Calculated properties

When the neutral tellurium vacancy (V_{Te}) (site 4 of 7) in BiGeSb3Te7 (P3m1, #156) (36-atom cell, from the pure elements) is calculated with rev-vdW-DF2 (remark: doubtful), the defect formation energy is 1.93 eV. When the (010) surface of Ga2AlP3 (Imm2) (11.7 Å film) is calculated with HSE06@PBE, the calculated smallest direct gap is 2.472 eV. We ran revPBE on the neutral selenium vacancy (V_{Se}) (site 1 of 2) in ordered CdS0.5Se0.5 (P3m1, #156) (32-atom cell, from the pure elements) (remark: doubtful: it includes the strain energy of another functional's geometry) and found that its defect formation energy is 2.02 eV. We ran DFT-PBEsol on CPTiW (R3m, #160) and found that its lattice constant a is 3.134 Å and its lattice constant c is 17.56 Å. We ran PET-OMat-S+D3(BJ) (machine-learned potential) on a two-dimensional structure of AgBiP2Se6 (R-3, #148) (1 layer) and found that its cleavage energy is 0.34 J/m2. When CdIrO3 (Cmcm, #63) is calculated with DFT-PBE, the net moment is 0.14 μB/atom. We ran HSE06@PBE on the OSSn (001) surface (P213, #198) (5.7 Å film) and found that its calculated smallest direct gap is 1.454 eV. We ran PBE0@PBE on GeSiN2O (Cm) and found that its calculated band gap is 5.55 eV. When InGaPSb (P3m1) is calculated with HSE06+D3(BJ), the calculated band gap is 0.67 eV. When ordered In0.5Al0.5P0.5Sb0.5 (R3m, #160) is calculated with DFT-r2SCAN, the volume is 27.5 Å³/atom. When AlTi (C2/m, #12) is calculated with DFT-PBEsol, the density of states within about 0.2 eV of the Fermi level is 0.663 states/eV per atom and the mean Fermi velocity is 3.231 10⁵ m/s. When Mg2O6SnTi (R3, #146) is calculated with MACE-MPA-0 (machine-learned potential), the shear modulus (Hill average) is 75.29 GPa, the Young's modulus (Hill average) is 194.1 GPa, the highest zone-centre vibration of the computed cell is 661.1 cm⁻¹, the energy of mixing from MgSnO3 and MgTiO3 in the R-3 structure is 33.43 meV/atom, the Poisson's ratio (Hill average) is 0.289 and the longitudinal speed of sound in a polycrystal is 7.420 km/s.